Simulation summary

triclinic Rb2Ga2Br5Cl in P1, #1 / PET-OMat-S (machine-learned potential) / maximum phonon frequency at Γ (simulation cell): 316.6 1/cm / formation energy referenced to the C2/m phases of RbGaCl3 and RbGaBr3: -0.181 meV/atom